Compound, Space group, Method, Electronic density of states near the Fermi level (within about 0.4 eV) [states/eV per atom]
AuCuIn4, P4/mmm, r2SCAN+SOC, 0.294